Calculated properties

1. KCr3O8 (space group P-3m1): r2SCAN largest atomic moment 2.19 μB, magnetisation 0.00 T, lead of parallel spins over the best other order -19 meV per magnetic atom
2. Li2MgGeO4 (space group P2/c): r2SCAN volume 8.7 Å³ per atom
3. La3Mg (space group Pm-3m), (110)-oriented surface: r2SCAN surface energy 0.91 J/m²
4. Sr2ZnTeO6 (space group P2_1/c): r2SCAN density 6.13 g/cm³, energy above competing phases 6 meV/atom, cohesive energy 4.67 eV/atom
5. Y2Be2O5 (space group C2/c): r2SCAN bulk modulus 163 GPa
6. TiCr2H6 (space group Immm): r2SCAN bulk modulus 94 GPa
7. NaBa2CuO4 (space group I4/mmm), compare: mixture: RPBE against the same mixture energy in RPBE above the mixture of its competing phases -24 meV per atom
8. delafossite AgLuO2 (space group R-3m): PBE volume 16.1 Å³ per atom
9. KNaO (space group P63/mmc): r2SCAN density 2.58 g/cm³, energy above competing phases 63 meV/atom, cohesive energy 2.79 eV/atom
10. LiScSi (space group P-62m): PBE density 2.60 g/cm³, energy above competing phases -12 meV/atom, cohesive energy 4.00 eV/atom, states at Fermi level 0.12 per eV per atom
11. Mg2BN2F (space group Imm2): r2SCAN energy of formation -1.71 eV per atom
12. Tl4WO5 (space group Aea2): r2SCAN volume 24.4 Å³ per atom
13. V2ReO6 (space group P42/mnm): r2SCAN lead of parallel spins over the best other order 17 meV per magnetic atom
14. SiAs2O5 (space group P2_12_12): PBE energy of formation -1.73 eV per atom
15. KFe2N2 (space group I4/mmm): PBE volume 13.1 Å³ per atom
16. AuCrSe2 (space group P6_3/mmc): r2SCAN density 7.51 g/cm³, energy above competing phases -7 meV/atom, cohesive energy 3.55 eV/atom
17. YNiPd2H (space group P4/mmm): r2SCAN net moment 0.00 μB per atom
18. CuSnF7 (space group Imma): r2SCAN density 4.02 g/cm³, cohesive energy 3.65 eV/atom
19. BaCuTe2 (space group P4/nmm): PBE net moment 0.00 μB per atom
20. Na3AlH4I2 (space group Cmc21): PBE theoretical least direct gap 4.22 eV
21. Lu3Ni2CuAl3 (space group P-62m): r2SCAN volume 17.2 Å³ per atom
22. Li4NiSn (space group P6/mmm): r2SCAN energy of formation -0.21 eV per atom
23. Pb(AsF6)F (space group P-1): HSE06 theoretical band gap 6.14 eV
24. NaOH (space group P6_3/mcm): r2SCAN shear modulus 25 GPa, Young's modulus 63 GPa
25. GeVO4 (space group I4_1md): HSE06 band gap by HSE06 2.84 eV
26. Ga4AlAs5 (space group R3m): HSE06 theoretical band gap 1.51 eV [measured: Al0.2Ga0.8As (alloy, F-43m): band gap = 1.76 eV (film, low temperature, -400 mV bias, photocurrent onset)]
27. NpCoGa5 (space group P4/mmm): PBEsol energy of formation -0.31 eV per atom
28. Li2(OH)2·H2O (space group Ama2): r2SCAN+rVV10 energy of formation -1.43 eV per atom
29. Li3AlSiO5 (space group Pna2_1): r2SCAN energy of formation -2.84 eV per atom
30. Sr2Cu3O5 (space group Immm): r2SCAN density 5.99 g/cm³, energy above competing phases 46 meV/atom, cohesive energy 4.61 eV/atom
31. Cd2MnWO6 (space group R3): r2SCAN+U largest atomic moment 4.14 μB, magnetisation 0.00 T, lead of parallel spins over the best other order -1 meV per magnetic atom
32. KVB2O6 (space group Cc): r2SCAN volume 12.5 Å³ per atom